Calculations on Sn2P2Se6 (Pc) with r²SCAN+rVV10 yield a mean Bader effective charge QB of Sn of 0.99 e, a mean Bader effective charge QB of P of 0.41 e and a mean Bader effective charge QB of Se of -0.47 e.
With r²SCAN, we obtain for NbV2Ru3 (P4/mmm) a mean Bader effective charge QB of Nb of 0.95 e, a mean Bader effective charge QB of V of 1.15 e and a mean Bader effective charge QB of Ru of -1.08 e.
With r²SCAN, we obtain for spinel Y2MgS4 a mean Bader effective charge QB of Y of 2.05 e, a mean Bader effective charge QB of Mg of 1.69 e and a mean Bader effective charge QB of S of -1.45 e.
Calculations on Fe2Ni5Si (Pbam) with r²SCAN yield a mean Bader effective charge QB of Fe of 0.51 e, a mean Bader effective charge QB of Ni of -0.24 e and a mean Bader effective charge QB of Si of 0.20 e.
With r²SCAN, we obtain for CaPd3Bi2 (C2/m) a mean Bader effective charge QB of Ca of 1.44 e, a mean Bader effective charge QB of Pd of -0.52 e and a mean Bader effective charge QB of Bi of 0.07 e.
Calculations on Mn2TaAl (P4/mmm) with r²SCAN yield a mean Bader effective charge QB of Mn of -0.50 e, a mean Bader effective charge QB of Ta of 0.42 e and a mean Bader effective charge QB of Al of 0.59 e.
Calculations on La6SeS5 (C2/m) with r²SCAN+rVV10 yield a mean Bader effective charge QB of La of 1.57 e, a mean Bader effective charge QB of Se of -1.49 e and a mean Bader effective charge QB of S of -1.58 e.
With r²SCAN, we obtain for Cr4InGeN2 (P-6m2) a mean Bader effective charge QB of Cr of 1.10 e, a mean Bader effective charge QB of In of -0.43 e, a mean Bader effective charge QB of Ge of -0.72 e and a mean Bader effective charge QB of N of -1.63 e.